DFT results

Formula  Space group  System  Theory  Remark  Substitution energy [eV]
Hf5Si4  P41212  substitutional Ti on the Hf site (TiHf) (6-fold site), sublattice concentration 1/20  HSE06 hybrid DFT  -  -0.14
Ta2AgCuAl2  Pm  substitutional Sc on the Ta site (ScTa) (next to 2 Ag, 7 Al, 3 Cu and 4 Ta), sublattice concentration 1/12  MACE-MPA-0 (machine-learned potential)  -  -0.42
SrRh4P3  P4/mmm  substitutional S on the P site (SP) (4-fold site), sublattice concentration 1/12  r2SCAN meta-GGA  -  0.36
TiTa2NbC4  P4mm  Zr substituting for Ta (site 1 of 2), 1 in 8  r2SCAN meta-GGA  -  -0.51
BaAgSbSe3  P21/m  substitutional Bi on the Sb site (BiSb), sublattice concentration 1/4  SevenNet-0 (machine-learned potential)  -  -0.37
LaB3O6  C2/c  Se substituting for O (site 1 of 3), 1 in 36  SevenNet-0 (machine-learned potential)  -  5.17
Ti5In11  P4mm  substitutional Sn on the In site (SnIn) (site 1 of 7), sublattice concentration 1/22  r2SCAN+SOC  doubtful: it includes the strain energy of another functional's geometry  0.28
VCr4Al  F-43m  substitutional Fe on the Cr site (Fe_Cr), sublattice concentration 1/16  PET-OMat-S (machine-learned potential)  -  -0.02
In3GaAl3N7  R3m  substitutional S on the N site (SN) (site 3 of 7), sublattice concentration 1/21  PET-OMat-S (machine-learned potential)  -  0.37
Ti4VGe3  C2/c  substitutional Mo on the vanadium site (Mo_V), sublattice concentration 1/4  r2SCAN meta-GGA  -  0.17
Sc2C  P-3m1  N substituting for C, 1 in 9  TM  doubtful: it includes the strain energy of another functional's geometry  -2.56
SrIrZn2  R3m  substitutional Mn on the Ir site (MnIr), sublattice concentration 1/8  DFT (PBEsol)  -  1.53
Al6C3N2  R-3m  substitutional Be on the Al site (BeAl) (next to 1 N), sublattice concentration 1/24  r2SCAN+D3(BJ)-ATM  -  -0.02
GeBi2Te4  R-3m  substitutional Ca on the Bi site (CaBi), sublattice concentration 1/8  optB88-vdW  doubtful: it includes the strain energy of another functional's geometry  -2.30
NiAs-type TiS  -  substitutional vanadium on the Ti site, sublattice concentration 1/18  r2SCAN+SOC  -  1.19
chalcopyrite MgSiP2  I-42d  Ca substituting for Mg, 1 in 10  PET-MAD-S 1.6 (machine-learned potential)  -  -0.36